We ran r2SCAN+rVV10 on Mo(110) with a top layer of composition Mo0.75Zn0.25 (remark: the added element's arrangement is assumed) and found that its d-band centroid of outermost-layer Mo measured from the Fermi level is -0.16 eV and its d-band centroid of outermost-layer Zn measured from the Fermi level is -6.75 eV.

When an O atom (bonded to 1 In, 1 Ga and 1 Zn; 3.81 Å from the defect) at an O vacancy holding one H (charge -1; as H on metal; the missing O was bonded to 1 In, 1 Ga and 1 Zn; nearest metals Ga at 1.6 Å, In at 2.2 Å, Zn at 2.9 Å, In at 3.3 Å and In at 3.5 Å) in a-InGaZnO (In:Ga:Zn = 5:1:6) is calculated with HSE06 on r2SCAN geometries (remark: such values missed their lab check; a learned potential made the glass; it may ionize in a larger cell; metals trap two of the electrons, and in HSE06 such forms are almost never as stable as charge +1), the ¹⁷O quadrupolar coupling constant C_Q is -4.58 MHz.

We ran PBEsol (partly with r2SCAN force constants) + T-matrix and Boltzmann transport on Pt_{Si} in zinc-blende GeSi (space group F-43m, No. 216) (ordered structure, neutral charge state, defect concentration 1×10²⁰ cm⁻³) (remark: the same calculation in r2SCAN missed its lab check; may not be converged in the phonon mesh; rough, as its electronic state depends on the k-points; the real, disordered material conducts heat much less well; rough, as an atom is too loosely held to be harmonic; the force constants are rough) and found that its lattice thermal conductivity (LTC) at T = 200 K is 19.3 W/mK, its lattice thermal conductivity (LTC) at T = 400 K is 15.5 W/mK and its lattice thermal conductivity (LTC) at T = 600 K is 12.9 W/mK.

We ran HSE06 + Boltzmann transport with a constant relaxation time on tetragonal HfCuSiAs (space group P4/nmm, No. 129) (geometry optimized at the r²SCAN level) (remark: the same calculation in r2SCAN missed its lab check on Hall coefficients for a constant mean free path; a component's sign depends on the scattering that is assumed; so anisotropic that a polycrystal's value can lie far from the mean) and found that its ordinary low-field Hall coefficient RH for B ∥ a at 295 K (negative for electrons) is -3.57 ×10⁻¹⁰ m³/C, its low-field ordinary Hall coeff. (295 K, B ∥ c, n-type negative) is 4.54 ×10⁻¹⁰ m³/C and its low-field ordinary Hall constant at 295 K, averaged over field directions (positive if hole-like) is -0.868 ×10⁻¹⁰ m³/C.

When the reaction CoCp(CO)2 → Co(C5H5)(CO)* + CO (CoCp(CO)2 = dicarbonyl(cyclopentadienyl)cobalt) on methylated a-SiO2 representing SiOCH, with surface densities of 2.8 nm⁻² for Si-CH3 and 1.4 nm⁻² for OH (1.45 nm² surface unit cell, gas-phase pressure of 10 Pa) is calculated with transition-state theory on rev-vdW-DF2//r2SCAN+rVV10 (remark: this method missed its lab check on sticking probabilities; one patch of a glass that a learned potential made; the slab may have a lower form; with estimated vibrations), the lg(r_net / s⁻¹) per site, competing pathways excluded, T = 150 °C is -18.7, the lg(r_net / s⁻¹) per site, competing pathways excluded, T = 250 °C is -14.8, the lg(r_net / s⁻¹) per site, competing pathways excluded, T = 350 °C is -12.2 and the lg(r_net / s⁻¹) per site, competing pathways excluded, T = 450 °C is -10.4.

When a Zn atom (bonded to 5 O; 2.58 Å from the defect) at an O vacancy holding two H (charge 0; as two H on metals; the missing O was bonded to 4 In; nearest metals In at 2.1 Å, In at 2.2 Å, In at 2.2 Å, In at 2.3 Å and Zn at 3.5 Å) in amorphous indium zinc oxide with an atomic In:Zn ratio of 1:1 is calculated with LAK on r2SCAN geometries (remark: such values missed their lab check; a learned potential made the glass), the ⁶⁷Zn NMR quadrupolar coupling parameter C_Q is -8.9 MHz.

When the band of the symmetric Ge-H stretch of GeH3 bonded to Si (one mode per cell) at the reacting site after the step GeH4(g) → GeH3* + H* (at two neighbouring top atoms (bare Si and bare Si)) on H/Si(111) (H-capped everywhere but the reacting site) (cell area 1.2 nm²) is calculated with DFT (PBEsol) (remark: not checked against measurements; the product may have lower forms), the absolute IR intensity A per cell (E-field perpendicular to the surface) is 26 km/mol.

We ran transition-state theory on HSE06-D3(BJ)//r2SCAN+rVV10 on the reaction SiCl4 → SiCl3* + Cl* on amorphous Al2O3 surface bearing 7.2 OH groups per nm² (1.11 nm² surface unit cell, gas-phase pressure of 10 Pa) (remark: r2SCAN+rVV10 missed its lab check on sticking probabilities; a higher saddle may lie on the way; a product has no bond to the surface, and might desorb; includes a surface proton's move; one patch of a glass that a learned potential made; other bonds change too; the product can fall back, so it assumes a further step that takes 1 s; the slab has a lower form; with estimated vibrations) and found that its lg(r_net / s⁻¹) per site, competing pathways excluded, T = 150 °C is 2.1, its lg(r_net / s⁻¹) per site, competing pathways excluded, T = 250 °C is -0.9, its lg(r_net / s⁻¹) per site, competing pathways excluded, T = 350 °C is -2.9 and its lg(r_net / s⁻¹) per site, competing pathways excluded, T = 450 °C is -4.3.